Si(110), with one H on each top Si atom, reaction Si-H* + MoOCl4 → Si-MoOCl3* + HCl, 1.25 nm² cell, gas at 10 Pa | transition-state theory on optB88-vdW//r2SCAN+rVV10 (remark: r2SCAN+rVV10 missed its lab check on sticking probabilities; a lower path may exist; a spin crossing wasn't calculated; an electron probably moves on adsorption; its electronic state is in doubt) | common logarithm of the net per-site reaction rate in s⁻¹ at 150 °C, competition from other reactions ignored: -7.5 | common logarithm of the net per-site reaction rate in s⁻¹ at 250 °C, competition from other reactions ignored: -5.6 | common logarithm of the net per-site reaction rate in s⁻¹ at 350 °C, competition from other reactions ignored: -4.3 | common logarithm of the net per-site reaction rate in s⁻¹ at 450 °C, competition from other reactions ignored: -3.4
clean W(110), reaction C6H13F3NSi* → C3H4F3* + C3H9NSi* at a full inhibitor layer of (dimethylamino)dimethyl(3,3,3-trifluoropropyl)silane (bound by SiMe2(C2H4CF3)(NMe2) → SiC6H13NF3* + CH3*; 1.3 per nm²), 1.48 nm² cell | transition-state theory on optB88-vdW//r2SCAN+rVV10 (remark: r2SCAN+rVV10 missed its lab check on layers' densities and losses; faster ways of decomposing weren't searched; the product can fall back, so it assumes a further step that takes 1 s; the products may lie far above their lowest places; with estimated vibrations) | common logarithm of the net per-site reaction rate in s⁻¹ at 150 °C, competition from other reactions ignored: -1.2 | common logarithm of the net per-site reaction rate in s⁻¹ at 250 °C, competition from other reactions ignored: -1.0 | common logarithm of the net per-site reaction rate in s⁻¹ at 350 °C, competition from other reactions ignored: -0.9 | common logarithm of the net per-site reaction rate in s⁻¹ at 450 °C, competition from other reactions ignored: -0.8
clean TiN(100) surface, reaction [CH3S]* + MoCl5 → Cl* + [CH3S]MoCl4 at a full inhibitor layer of methanethiol (bound by MeSH → CH3S* + ½ H2; 6.2 per nm²), 1.78 nm² cell, gas at 10 Pa | transition-state theory on r2SCAN+rVV10 (remark: not checked against measurements; from a constrained structure, not a true saddle; its electronic state is in doubt; other bonds change too; the adsorbed precursor is ionized, so this holds only at about one per cell; with estimated vibrations) | common logarithm of the net per-site reaction rate in s⁻¹ at 550 °C, competition from other reactions ignored: 1.0
clean C54-TiSi2(001) surface, reaction C4H7O* + H2O → butanal + OH* at a full inhibitor layer of butanal (bound by butanal → C4H7O* + H*; 3.8 per nm²), 1.57 nm² cell, gas at 10 Pa | transition-state theory on rev-vdW-DF2//r2SCAN+rVV10 (remark: r2SCAN+rVV10 missed its lab check on layers' densities and losses; the loss may only thin the layer; the saddle covers only part of the step; the slab has a lower form) | common logarithm of the net per-site reaction rate in s⁻¹ at 150 °C, competition from other reactions ignored: -2.0 | common logarithm of the net per-site reaction rate in s⁻¹ at 250 °C, competition from other reactions ignored: 1.8 | common logarithm of the net per-site reaction rate in s⁻¹ at 350 °C, competition from other reactions ignored: 3.6 | common logarithm of the net per-site reaction rate in s⁻¹ at 450 °C, competition from other reactions ignored: 3.4
HfO2(-111) (monoclinic, hydroxylated, terminal OH 2.3/nm², bridging OH 2.3/nm²), reaction C3H9OSi* + H* → C3H10OSi at a full inhibitor layer of (dimethylamino)trimethylsilane (bound by SiMe3(NMe2) + H* → SiC3H9* + C2H7N; 3.1 per nm²), 1.31 nm² cell | transition-state theory on HSE06-D3(BJ)//r2SCAN+rVV10 (remark: r2SCAN+rVV10 missed its lab check on layers' densities and losses; a lower path may exist; the loss may only thin the layer) | common logarithm of the net per-site reaction rate in s⁻¹ at 150 °C, competition from other reactions ignored: -4.6 | common logarithm of the net per-site reaction rate in s⁻¹ at 250 °C, competition from other reactions ignored: -0.1 | common logarithm of the net per-site reaction rate in s⁻¹ at 350 °C, competition from other reactions ignored: 3.0 | common logarithm of the net per-site reaction rate in s⁻¹ at 450 °C, competition from other reactions ignored: 5.1
clean Mo(110), reaction MoO2Cl2 → MoO2Cl* + Cl* at a full inhibitor layer of benzoic acid (bound by PhCOOH → C7H5O2* + ½ H2; 2.0 per nm²), less one molecule per cell,, 1.54 nm² cell, gas at 10 Pa | transition-state theory on optB88-vdW//r2SCAN+rVV10 (remark: not checked against measurements; the product can fall back, so it assumes a further step that takes 1 s; with estimated vibrations) | common logarithm of the net per-site reaction rate in s⁻¹ at 250 °C, competition from other reactions ignored: 0.0 | common logarithm of the net per-site reaction rate in s⁻¹ at 400 °C, competition from other reactions ignored: 0.0 | common logarithm of the net per-site reaction rate in s⁻¹ at 550 °C, competition from other reactions ignored: 0.0
methylated amorphous SiO2 (a model of SiOCH), with 2.8 Si-CH3 and 1.4 OH per nm², reaction O-[C3H9Si]* + Cu(dmap)2 → O-Cu(dmap)* + [C3H9Si]dmap (Cu(dmap)2 = bis(1-dimethylamino-2-propoxo)copper) at a full inhibitor layer of (dimethylamino)trimethylsilane (bound by SiMe3(NMe2) + H* → SiC3H9* + C2H7N; 0.7 per nm²), 1.45 nm² cell, gas at 10 Pa | transition-state theory on rev-vdW-DF2//r2SCAN+rVV10 (remark: not checked against measurements; one patch of a glass that a learned potential made; the slab may have a lower form; with estimated vibrations) | common logarithm of the net per-site reaction rate in s⁻¹ at 150 °C, competition from other reactions ignored: -12.3 | common logarithm of the net per-site reaction rate in s⁻¹ at 250 °C, competition from other reactions ignored: -10.4 | common logarithm of the net per-site reaction rate in s⁻¹ at 350 °C, competition from other reactions ignored: -9.2
clean Cu(111), reaction Ru(PhEt)(Et-chd) → Ru(Et-chd)* + PhEt* (Ru(PhEt)(Et-chd) = (1-ethyl-1,4-cyclohexadiene)(ethylbenzene)ruthenium) at a full inhibitor layer of 3-hexyne (bound by hexyne → C6H9* + ½ H2; 2.7 per nm²), less one molecule per cell,, 1.48 nm² cell, gas at 10 Pa | transition-state theory on optB88-vdW//r2SCAN+rVV10 (remark: not checked against measurements; a by-product's leaving isn't counted; from a constrained structure, not a true saddle; the inhibitors move aside, over an unknown barrier; the product can fall back, so it assumes a further step that takes 1 s; with estimated vibrations) | common logarithm of the net per-site reaction rate in s⁻¹ at 150 °C, competition from other reactions ignored: -7.1 | common logarithm of the net per-site reaction rate in s⁻¹ at 250 °C, competition from other reactions ignored: -8.1 | common logarithm of the net per-site reaction rate in s⁻¹ at 350 °C, competition from other reactions ignored: -8.7
amorphous WO3 with 4.1 OH/nm² (native-oxide model for W) after O-H* + MoO2Br2 → O-MoO2Br* + HBr, reaction MoO2Br* + H2 → MoHOBr(OH)*, 1.46 nm² cell, gas at 10 Pa | transition-state theory on r2SCAN+rVV10 (remark: not checked against measurements; one patch of a glass that a learned potential made; the product can fall back, so it assumes a further step that takes 1 s; with estimated vibrations) | common logarithm of the net per-site reaction rate in s⁻¹ at 150 °C, competition from other reactions ignored: -15.0 | common logarithm of the net per-site reaction rate in s⁻¹ at 250 °C, competition from other reactions ignored: -14.3 | common logarithm of the net per-site reaction rate in s⁻¹ at 350 °C, competition from other reactions ignored: -13.9 | common logarithm of the net per-site reaction rate in s⁻¹ at 450 °C, competition from other reactions ignored: -13.6
hydroxylated m-ZrO2(-111) with 4.5 × 10¹⁴ bridging OH/cm², reaction Ru(acac)2(CO)2 → Ru(acac)(CO)2* + acac* (Ru(acac)2(CO)2 = bis(acetylacetonato)dicarbonylruthenium), 1.33 nm² cell, gas at 10 Pa | transition-state theory on HSE06-D3(BJ)//r2SCAN+rVV10 (remark: r2SCAN+rVV10 missed its lab check on sticking probabilities; a higher saddle may lie on the way; crowded by its periodic images; includes a rearrangement of the surface; the adsorbed molecule has a nearly broken bond; the product can fall back, so it assumes a further step that takes 1 s) | common logarithm of the net per-site reaction rate in s⁻¹ at 150 °C, competition from other reactions ignored: -0.9 | common logarithm of the net per-site reaction rate in s⁻¹ at 250 °C, competition from other reactions ignored: 1.5 | common logarithm of the net per-site reaction rate in s⁻¹ at 350 °C, competition from other reactions ignored: 1.4 | common logarithm of the net per-site reaction rate in s⁻¹ at 450 °C, competition from other reactions ignored: -0.5
distorted bare cubic TaN(100) surface, reaction Ru(C6H6)(chd) → C12H13Ru* + H* (by C-H scission, on the surface's metal atoms; Ru(C6H6)(chd) = (benzene)(1,3-cyclohexadiene)ruthenium), 1.54 nm² cell, gas at 10 Pa | transition-state theory on r2SCAN+rVV10 (remark: this method missed its lab check on sticking probabilities; a higher saddle may lie on the way; a lower path may exist; a structure isn't fully relaxed; assumes that the H is carried off; crowded by its periodic images; the adsorbed molecule has a nearly broken bond; the ideal slab's distortion is peculiar to this cell) | common logarithm of the net per-site reaction rate in s⁻¹ at 150 °C, competition from other reactions ignored: -6.2 | common logarithm of the net per-site reaction rate in s⁻¹ at 250 °C, competition from other reactions ignored: -2.1 | common logarithm of the net per-site reaction rate in s⁻¹ at 350 °C, competition from other reactions ignored: 0.6 | common logarithm of the net per-site reaction rate in s⁻¹ at 450 °C, competition from other reactions ignored: 2.6
wurtzite-type CoO(0001) surface with a bridging OH coverage of 5.7 nm⁻² (model of the native oxide of Co), reaction Ru(tmm)(CO)3 → C7H5O3Ru* + H* (by C-H scission, and then H2O leaves to the gas; Ru(tmm)(CO)3 = tricarbonyl(trimethylenemethane)ruthenium) at a full inhibitor layer of aniline (bound by aniline + OH* → C6H6N* + H2O; 3.6 per nm²), 1.40 nm² cell, gas at 10 Pa | transition-state theory on HSE06-D3(BJ)//r2SCAN+rVV10 (remark: not checked against measurements; an upper limit; assumes that the by-product leaves freely; from a constrained structure, not a true saddle; other bonds change too; the final products' energy is unknown; the product isn't quite the equation's; with estimated vibrations) | common logarithm of the net per-site reaction rate in s⁻¹ at 150 °C, competition from other reactions ignored: -17.6 | common logarithm of the net per-site reaction rate in s⁻¹ at 250 °C, competition from other reactions ignored: -14.4 | common logarithm of the net per-site reaction rate in s⁻¹ at 350 °C, competition from other reactions ignored: -12.2